* amorphous InGaZnO4 (cooled at 270 K/ps), Ga atom (with a share of the trapped electrons; neighbours O at 1.84, 1.88 and 1.97 Å; nearest metal Zn at 2.52 Å; 1.47 Å from the defect) at an O vacancy (charge 0; the missing O was bonded to 1 Ga and 2 Zn; nearest metals Ga at 1.5 Å, Zn at 1.7 Å, Zn at 1.9 Å, Ga at 2.7 Å and Ga at 2.7 Å): r²SCAN (remark: a learned potential made the glass; includes a lasting rearrangement of the glass) additional s electron count in the atom's sphere compared with its defect-free value 0.08